At the optB88-vdW level, triclinic TaNbW2S8 in P1 shows an energy relative to the composition-weighted average of TaWS4 and NbWS4 in their Cm forms of -0.311 meV/atom.